Simulation summary

1. Cs3AsS4 (cesium tetrathioarsenate) (I-43m): HSE06 theoretical energy band gap 3.43 eV
2. Tl2MgSnS4 (I-42m): HSE06 theoretical energy band gap 1.36 eV
3. CoMn5Se12 (C2/m): HSE06 theoretical energy band gap 0.00 eV
4. HfTi2Rh5 (Pbam): r2SCAN theoretical energy band gap 0.00 eV